First-principles data

ZrRh<sub>3</sub>Ge<sub>2</sub> [P6<sub>3</sub>/mmc], (10-10) surface, 7.3 Å slab | vdW-DF3-opt1 | surface energy: 2.09 J/m2
In<sub>2</sub>Ga<sub>3</sub>P<sub>5</sub> [I-4m2], (100) surface, 7.9 Å slab | vdW-DF3-opt2 (remark: doubtful: it includes the strain energy of another functional's geometry) | surface energy: 0.83 J/m2
Zr<sub>2</sub>FePd [P4/mmm], (110) surface, 6.8 Å slab | PET-OMat-S (machine-learned potential) | surface energy: 1.41 J/m2
CaZnPH [R-3m], (11-20) surface, 8.0 Å slab | PBEsol | surface energy: 0.82 J/m2
TlCuHfS<sub>3</sub> [Cmcm], (110) surface, 3.5 Å slab | HSE06 | surface energy: 0.77 J/m2
Co2Pd [P-62m], (10-10) surface, 11.7 Å film | HSE06 (remark: doubtful: it includes the strain energy of another functional's geometry) | surface energy: 1.21 J/m2
MgSc<sub>2</sub>MnO<sub>6</sub> [R-3], (11-20) surface, 7.9 Å slab | HSE06 | surface energy: 1.34 J/m2
MnFe5Al6 [Cmmm], (010) surface, 6.1 Å film | PBEsol | surface energy: 2.34 J/m2
Ga4P3Sb [Cm], (010) surface, 5.9 Å film | HISS+SOC (remark: doubtful: it includes the strain energy of another functional's geometry) | surface energy: 0.83 J/m2
lapieite (CuNiSbS<sub>3</sub>), (010) surface, 11.1 Å slab | PBEsol+U (remark: doubtful: it includes the strain energy of another functional's geometry) | surface energy: 0.69 J/m2
CuPSe [Pnma], (001) surface, 5.4 Å film | PBEsol | surface energy: 1.00 J/m2
Ti<sub>5</sub>NbZn<sub>6</sub> [Immm], (001) surface, 17.8 Å slab | MACE-MPA-0 (machine-learned potential) | surface energy: 1.58 J/m2
KMoPO<sub>5</sub>Cl [P4/nmm], (100) surface, 12.9 Å slab | r2SCAN+rVV10 | surface energy: 0.55 J/m2
AgInSn [F-43m], (110) surface, 11.7 Å film | PET-MAD-S 1.6 (machine-learned potential) | surface energy: 0.59 J/m2
Nb<sub>5</sub>W<sub>4</sub>Mo [P4/mmm], (101) surface, 6.3 Å slab | PBEsol | surface energy: 3.56 J/m2
beta-sodium gallate, (010) surface, 10.8 Å slab | r²SCAN | surface energy: 1.25 J/m2
Heusler ScPd<sub>2</sub>Sn [Fm-3m], (110) surface, 11.5 Å slab | r2SCAN+SOC | surface energy: 1.20 J/m2
RbSr<sub>2</sub>BiO<sub>5</sub> [Immm], (100) surface, 8.5 Å slab | HSE06 | surface energy: 0.64 J/m2
IrPdCuGa [F-43m], (110) surface, 6.3 Å slab | r²SCAN | surface energy: 1.78 J/m2
lithium chloride [P4<sub>2</sub>/mnm], (101) surface, 10.1 Å slab | r2SCAN+D4 | surface energy: 0.32 J/m2
HfSb2 [Pnnm], (010) surface, 18.7 Å film | MACE-MPA-0 (machine-learned potential) | surface energy: 0.63 J/m2
Pt<sub>5</sub>PdCu<sub>4</sub> [P4/mmm], (110) surface, 7.7 Å slab | optB88-vdW (remark: doubtful: it includes the strain energy of another functional's geometry) | surface energy: 1.95 J/m2
Ca<sub>3</sub>Pt<sub>4</sub>Ga<sub>2</sub> [C2/m], (110) surface, 7.8 Å slab | SevenNet-l3i5 (machine-learned potential) | surface energy: 0.83 J/m2
RbLaS2 [R-3m, No. 166], (11-20) face, 8.5 Å thick film | WC | surface energy: 0.69 J/m2